Calculated properties

hydroxylated monoclinic HfO2(-111), with 2.3 terminal OH and 2.3 bridging OH per nm², surface O atom (bonded to H and 3 Hf; donating an H bond to Cl; 1.2 Å below the adsorbate-free surface's top heavy atom) beside reacted WCl6 (split into Cl5W (on Hf and O) and Cl (on Hf)), coverage 0.76 per nm² | r2SCAN+rVV10 (remark: other products may be lower) | length of the O–H bond: 0.97 Å | O-Hf bond length (min): 2.26 Å | d_max(O–Hf): 2.35 Å | d(H···Cl) of the donated H-bond: 2.26 Å